[HSE] ScNbCo2Sb2 (Pmn21), (100) surface, 10.5 Å film: E_surf = 1.89 J/m²
[MACE-MPA-0 (machine-learned potential)] Al5Pd2Zr(100) (I4/mmm, #139), 10.2 Å slab: E_surf = 1.53 J/m²
[r²SCAN] GeNiZr(001) (Pnma, #62), 3.6 Å slab: E_surf = 2.13 J/m²
[GGA-PBEsol] CuIn2Pd3(110) (P4/mmm, #123), 9.2 Å slab: E_surf = 1.05 J/m²
[r²SCAN+D3(BJ)] CdCs2GeTe4(100) (I-42m, #121), 4.5 Å slab: E_surf = 0.28 J/m²
[rev-vdW-DF2] ordered In0.5Al0.5Bi(110) (I-42d, #122), 4.6 Å slab (remark: doubtful: it includes the strain energy of another functional's geometry): E_surf = 0.38 J/m²
[HISS] AsBa2BiCd(110) (Cmc2_1, #36), 4.6 Å slab (remark: doubtful: it includes the strain energy of another functional's geometry): E_surf = 0.48 J/m²
[r²SCAN] ScZr2Bi (Cmcm), (001) surface, 6.4 Å film: E_surf = 1.42 J/m²
[HSE] Co3Ru2(100) (C2/m, #12), 7.2 Å slab (remark: doubtful: it includes the strain energy of another functional's geometry): E_surf = 2.39 J/m²
[MACE-MPA-0 (machine-learned potential)] GaO4Ta(100) (C2/m, #12), 6.0 Å slab: E_surf = 1.48 J/m²
[HSE] MoNbTaW(110) (P4mm, #99), 4.5 Å slab (remark: doubtful: it includes the strain energy of another functional's geometry): E_surf = 3.09 J/m²
[mBEEF] PdTi2Zn(100) (I4/mmm, #139), 3.8 Å slab (remark: doubtful: it includes the strain energy of another functional's geometry): E_surf = 1.60 J/m²
[GGA-PBEsol] BaSiTe3(100) (P-1, #2), 11.3 Å slab: E_surf = 0.13 J/m²
[LDA] Ti2Sn (I4/mmm), (001) surface, 9.0 Å film: E_surf = 2.99 J/m²
[GGA-PBEsol] As2Cs3Na2Rb(11-20) (P3m1, #156), 13.5 Å slab: E_surf = 0.28 J/m²
[HSE] FeNi3(0001) (P6_3/mmc, #194), 6.0 Å slab (remark: doubtful: it includes the strain energy of another functional's geometry): E_surf = 1.77 J/m²
[PET-OMat-S (machine-learned potential)] Al4Cu3Ir4Mo(100) (C2, #5), 8.1 Å slab: E_surf = 2.02 J/m²
[LDA] HgTe3Zn2(010) (Imm2, #44), 6.6 Å slab: E_surf = 0.41 J/m²
[HSE] Ta3Te4(0001) (P6_3/m, #176), 5.3 Å slab (remark: doubtful: it includes the strain energy of another functional's geometry): E_surf = 0.73 J/m²
[GGA-PBEsol] Ce2N2Se(11-20) (P-3m1, #164), 5.8 Å slab: E_surf = 1.09 J/m²
[r²SCAN+rVV10+SOC] AgPdSc2(110) (Fm-3m, #225), 9.4 Å slab: E_surf = 1.43 J/m²
[GGA-PBEsol] Fe3Co2Pt4Ni (Pmm2), (110) surface, 8.6 Å film: E_surf = 2.11 J/m²
[GGA-PBEsol] CoInRhSc(110) (F-43m, #216), 11.0 Å slab: E_surf = 1.74 J/m²
[PET-OMat-S (machine-learned potential)] GaLa2Ni2(100) (P4/mbm, #127), 10.8 Å slab: E_surf = 0.93 J/m²
[AM05] C2Y3(11-20) (R-3m, #166), 3.6 Å slab (remark: doubtful: it includes the strain energy of another functional's geometry): E_surf = 1.26 J/m²
[r²SCAN] YRh2Zn2 (P4/mbm), (101) surface, 11.2 Å film (remark: doubtful: the cell, or its vacuum, may be too small for this result): E_surf = 1.19 J/m²
[HSE] Rb2PdO2 (Immm), (010) surface, 9.2 Å film: E_surf = 0.94 J/m²
[HSE] Pd4NiIn5 (P4/mmm), (110) surface, 9.0 Å film (remark: doubtful: it includes the strain energy of another functional's geometry): E_surf = 0.91 J/m²
[HSE] Al2InP2Sb(11-20) (P3m1, #156), 6.1 Å slab (remark: doubtful: it includes the strain energy of another functional's geometry): E_surf = 0.57 J/m²
[HSE] CoFe2MnNi2(110) (P4mm, #99), 6.9 Å slab (remark: doubtful: it includes the strain energy of another functional's geometry): E_surf = 1.07 J/m²
[AM05] CoNiPt4(110) (P4/mmm, #123), 5.7 Å slab (remark: doubtful: it includes the strain energy of another functional's geometry): E_surf = 2.59 J/m²
[r²SCAN] C3Nb2Zr(010) (Immm, #71), 9.0 Å slab: E_surf = 1.49 J/m²